First-principles data

| Crystal | Space group | Case | Theory | Remark | Result |
|---|---|---|---|---|---|
| Y2Rh3Ge | R-3m | (0001) top surface, current in that plane and perpendicular to [11-20], single crystal with fully diffuse surfaces | r2SCAN + a Boltzmann size-effect model | not checked against measurements; its bulk resistivity comes from a calculation that missed its lab check | line resistivity at 295 K (5 nm CD, aspect ratio 1) 81.2 uOhm cm; line resistivity at 295 K (10 nm CD, aspect ratio 1) 60.2 uOhm cm; line resistivity at 295 K (20 nm CD, aspect ratio 1) 49.5 uOhm cm |
| NaCl-type SnAs | - | (111) top surface, current in that plane and perpendicular to [10-1], single crystal with fully diffuse surfaces | r2SCAN + a Boltzmann size-effect model | not checked against measurements; its bulk resistivity comes from a calculation that missed its lab check; the phonons aren't converged | line resistivity at 295 K (5 nm CD, aspect ratio 1) 31.7 uOhm cm; line resistivity at 295 K (10 nm CD, aspect ratio 1) 20.1 uOhm cm; line resistivity at 295 K (20 nm CD, aspect ratio 1) 14.4 uOhm cm |
| body-centered cubic Mo | - | (001) top surface, current in that plane and perpendicular to [100], single crystal with fully diffuse surfaces | r2SCAN + a Boltzmann size-effect model | not checked against measurements | line resistivity at 295 K (5 nm CD, aspect ratio 1) 18.5 uOhm cm; line resistivity at 295 K (10 nm CD, aspect ratio 1) 12.1 uOhm cm; line resistivity at 295 K (20 nm CD, aspect ratio 1) 8.71 uOhm cm |
| CrB-type VB | Cmcm | (011) top surface, current in that plane and perpendicular to [100], single crystal with fully diffuse surfaces | r2SCAN + a Boltzmann size-effect model | not checked against measurements; its bulk resistivity comes from a calculation that missed its lab check | line resistivity at 295 K (5 nm CD, aspect ratio 1) 29.6 uOhm cm; line resistivity at 295 K (10 nm CD, aspect ratio 1) 19.2 uOhm cm; line resistivity at 295 K (20 nm CD, aspect ratio 1) 13.8 uOhm cm |
| L12 LaSn3 | - | (001) top surface, current along [100], single crystal with fully diffuse surfaces | r2SCAN + a Boltzmann size-effect model | not checked against measurements; its bulk resistivity comes from a calculation that missed its lab check; the lattice has imaginary phonons at 295 K in one or more functionals | line resistivity at 295 K (5 nm CD, aspect ratio 1) 47.1 uOhm cm; line resistivity at 295 K (10 nm CD, aspect ratio 1) 36.6 uOhm cm; line resistivity at 295 K (20 nm CD, aspect ratio 1) 31.4 uOhm cm |
| In | I4/mmm | (110) top surface, current in that plane and perpendicular to [1-11], single crystal with fully diffuse surfaces | r2SCAN + a Boltzmann size-effect model | not checked against measurements | line resistivity at 295 K (5 nm CD, aspect ratio 1) 25.5 uOhm cm; line resistivity at 295 K (10 nm CD, aspect ratio 1) 17.3 uOhm cm; line resistivity at 295 K (20 nm CD, aspect ratio 1) 13.4 uOhm cm |
| TaPd2 | Immm | (010) top surface, current in that plane and perpendicular to [100], single crystal with fully diffuse surfaces | r2SCAN + a Boltzmann size-effect model | not checked against measurements; its bulk resistivity comes from a calculation that missed its lab check | line resistivity at 295 K (5 nm CD, aspect ratio 1) 74.1 uOhm cm; line resistivity at 295 K (10 nm CD, aspect ratio 1) 53.1 uOhm cm; line resistivity at 295 K (20 nm CD, aspect ratio 1) 41.6 uOhm cm |
| fcc Ir | - | averaged over orientations, single crystal with fully diffuse surfaces | PBEsol + a Boltzmann size-effect model | not checked against measurements | line resistivity at 295 K (5 nm CD, aspect ratio 1) 11.4 uOhm cm; line resistivity at 295 K (10 nm CD, aspect ratio 1) 7.77 uOhm cm; line resistivity at 295 K (20 nm CD, aspect ratio 1) 5.93 uOhm cm; line resistivity at 295 K (50 nm CD, aspect ratio 1) 4.88 uOhm cm |
| hcp Ru | P63/mmc | (11-20) top surface, current along [0001], single crystal with fully diffuse surfaces | r2SCAN + a Boltzmann size-effect model | not checked against measurements | line resistivity at 295 K (5 nm CD, aspect ratio 1) 10.2 uOhm cm; line resistivity at 295 K (10 nm CD, aspect ratio 1) 8.06 uOhm cm; line resistivity at 295 K (20 nm CD, aspect ratio 1) 6.83 uOhm cm |
| Ti3B4 | Immm | (010) top surface, current in that plane and perpendicular to [100], single crystal with fully diffuse surfaces | r2SCAN + a Boltzmann size-effect model | not checked against measurements; its bulk resistivity comes from a calculation that missed its lab check | line resistivity at 295 K (5 nm CD, aspect ratio 1) 66.2 uOhm cm; line resistivity at 295 K (10 nm CD, aspect ratio 1) 43.0 uOhm cm; line resistivity at 295 K (20 nm CD, aspect ratio 1) 30.9 uOhm cm |
| CsCl-type ScAl | - | (111) top surface, current in that plane and perpendicular to [10-1], single crystal with fully diffuse surfaces | r2SCAN + a Boltzmann size-effect model | not checked against measurements; its bulk resistivity comes from a calculation that missed its lab check | line resistivity at 295 K (5 nm CD, aspect ratio 1) 53.6 uOhm cm; line resistivity at 295 K (10 nm CD, aspect ratio 1) 33.7 uOhm cm; line resistivity at 295 K (20 nm CD, aspect ratio 1) 23.7 uOhm cm |
| L12 HfIr3 | - | (110) top surface, current along [001], single crystal with fully diffuse surfaces | r2SCAN + a Boltzmann size-effect model | not checked against measurements; its bulk resistivity comes from a calculation that missed its lab check | line resistivity at 295 K (5 nm CD, aspect ratio 1) 28.7 uOhm cm; line resistivity at 295 K (10 nm CD, aspect ratio 1) 19.6 uOhm cm; line resistivity at 295 K (20 nm CD, aspect ratio 1) 15.0 uOhm cm |
| SrPd5 | P6/mmm | averaged over orientations, single crystal with fully diffuse surfaces | RPBE + a Boltzmann size-effect model | not checked against measurements; its bulk resistivity comes from a calculation that missed its lab check | line resistivity at 295 K (5 nm CD, aspect ratio 1) 46.1 uOhm cm; line resistivity at 295 K (10 nm CD, aspect ratio 1) 34.0 uOhm cm; line resistivity at 295 K (20 nm CD, aspect ratio 1) 27.9 uOhm cm; line resistivity at 295 K (50 nm CD, aspect ratio 1) 24.3 uOhm cm |
| Au2TiAl | Fm-3m | (110) top surface, current along [1-10], single crystal with fully diffuse surfaces | RPBE + a Boltzmann size-effect model | not checked against measurements; its bulk resistivity comes from a calculation that missed its lab check; the lattice has imaginary phonons at 295 K in one or more functionals | line resistivity at 295 K (5 nm CD, aspect ratio 1) 77.4 uOhm cm; line resistivity at 295 K (10 nm CD, aspect ratio 1) 63.4 uOhm cm; line resistivity at 295 K (20 nm CD, aspect ratio 1) 57.1 uOhm cm |
| Ni2In3 | P-3m1 | (10-11) top surface, current in that plane and perpendicular to [-12-10], single crystal with fully diffuse surfaces | r2SCAN + a Boltzmann size-effect model | not checked against measurements; its bulk resistivity comes from a calculation that missed its lab check | line resistivity at 295 K (5 nm CD, aspect ratio 1) 48.8 uOhm cm; line resistivity at 295 K (10 nm CD, aspect ratio 1) 28.4 uOhm cm; line resistivity at 295 K (20 nm CD, aspect ratio 1) 18.1 uOhm cm |
| W2CoB2 | Immm | (101) top surface, current in that plane and perpendicular to [11-1], single crystal with fully diffuse surfaces | r2SCAN + a Boltzmann size-effect model | not checked against measurements; its bulk resistivity comes from a calculation that missed its lab check | line resistivity at 295 K (5 nm CD, aspect ratio 1) 35.3 uOhm cm; line resistivity at 295 K (10 nm CD, aspect ratio 1) 25.2 uOhm cm; line resistivity at 295 K (20 nm CD, aspect ratio 1) 20.4 uOhm cm |